binary-encounter-Bethe (BEB) theory on G0W0 levels//ωB97X-D3(BJ) gives gaseous Ti(OiPr) (name: isopropoxotitanium) (remark: not checked against measurements; a ground state's spin is unsure) a 8 eV total electron ionisation (EI) cross-section of 0.596 Å², a 10 eV total electron ionisation (EI) cross-section of 1.40 Å², a 12 eV total electron ionisation (EI) cross-section of 2.42 Å², a 15 eV total electron ionisation (EI) cross-section of 4.22 Å², a 20 eV total electron ionisation (EI) cross-section of 7.57 Å² and a 30 eV total electron ionisation (EI) cross-section of 12.0 Å².

binary-encounter-Bethe (BEB) theory on G0W0 levels//ωB97X-D3(BJ) gives gaseous IrCp(C2H4)2 (name: (cyclopentadienyl)bis(ethylene)iridium) (remark: not checked against measurements) a 8 eV total electron ionisation (EI) cross-section of 0.135 Å², a 10 eV total electron ionisation (EI) cross-section of 1.52 Å², a 12 eV total electron ionisation (EI) cross-section of 3.62 Å², a 15 eV total electron ionisation (EI) cross-section of 7.48 Å², a 20 eV total electron ionisation (EI) cross-section of 14.4 Å² and a 30 eV total electron ionisation (EI) cross-section of 24.1 Å².

binary-encounter-Bethe (BEB) theory on G0W0 levels//ωB97X-D3(BJ) predicts that gaseous Hf(allyl)(NMe2)3 (name: (allyl)tris(dimethylamido)hafnium) (remark: not checked against measurements) has a 8 eV total electron ionisation (EI) cross-section of 0.122 Å², a 10 eV total electron ionisation (EI) cross-section of 1.65 Å², a 12 eV total electron ionisation (EI) cross-section of 3.55 Å², a 15 eV total electron ionisation (EI) cross-section of 7.69 Å², a 20 eV total electron ionisation (EI) cross-section of 16.6 Å² and a 30 eV total electron ionisation (EI) cross-section of 29.1 Å².

binary-encounter-Bethe (BEB) theory on G0W0 levels//ωB97X-D3(BJ) gives gaseous Co(CO) (name: carbonylcobalt) (remark: not checked against measurements; spin-contaminated) a 8 eV total electron ionisation (EI) cross-section of 0.124 Å², a 10 eV total electron ionisation (EI) cross-section of 0.591 Å², a 12 eV total electron ionisation (EI) cross-section of 1.14 Å², a 15 eV total electron ionisation (EI) cross-section of 1.84 Å², a 20 eV total electron ionisation (EI) cross-section of 3.22 Å² and a 30 eV total electron ionisation (EI) cross-section of 5.25 Å².

binary-encounter-Bethe (BEB) theory on G0W0 levels//ωB97X-D3(BJ) predicts that gaseous AlMe(OEt) (name: ethoxo(methyl)aluminium) (remark: not checked against measurements) has a 8 eV total electron ionisation (EI) cross-section of 0.0731 Å², a 10 eV total electron ionisation (EI) cross-section of 0.426 Å², a 12 eV total electron ionisation (EI) cross-section of 0.998 Å², a 15 eV total electron ionisation (EI) cross-section of 2.53 Å², a 20 eV total electron ionisation (EI) cross-section of 5.79 Å² and a 30 eV total electron ionisation (EI) cross-section of 10.3 Å².

binary-encounter-Bethe (BEB) theory on G0W0 levels//ωB97X-D3(BJ) gives gaseous HfH2 (name: hafnium dihydride) (remark: not checked against measurements; spin-contaminated) a 8 eV total electron ionisation (EI) cross-section of 0.337 Å², a 10 eV total electron ionisation (EI) cross-section of 1.08 Å², a 12 eV total electron ionisation (EI) cross-section of 2.03 Å², a 15 eV total electron ionisation (EI) cross-section of 3.58 Å², a 20 eV total electron ionisation (EI) cross-section of 5.34 Å² and a 30 eV total electron ionisation (EI) cross-section of 6.94 Å².

binary-encounter-Bethe (BEB) theory on G0W0 levels//ωB97X-D3(BJ) predicts that gaseous MgCp(NHMe) (name: (cyclopentadienyl)(methylamido)magnesium) (remark: not checked against measurements) has a 8 eV total electron ionisation (EI) cross-section of 0.0396 Å², a 10 eV total electron ionisation (EI) cross-section of 0.824 Å², a 12 eV total electron ionisation (EI) cross-section of 2.05 Å², a 15 eV total electron ionisation (EI) cross-section of 4.36 Å², a 20 eV total electron ionisation (EI) cross-section of 8.88 Å² and a 30 eV total electron ionisation (EI) cross-section of 15.2 Å².

binary-encounter-Bethe (BEB) theory on G0W0 levels//ωB97X-D3(BJ) predicts that gaseous YCp3 (name: tris(cyclopentadienyl)yttrium) (remark: not checked against measurements) has a 8 eV total electron ionisation (EI) cross-section of 0.199 Å², a 10 eV total electron ionisation (EI) cross-section of 1.97 Å², a 12 eV total electron ionisation (EI) cross-section of 4.37 Å², a 15 eV total electron ionisation (EI) cross-section of 9.34 Å², a 20 eV total electron ionisation (EI) cross-section of 18.1 Å² and a 30 eV total electron ionisation (EI) cross-section of 30.6 Å².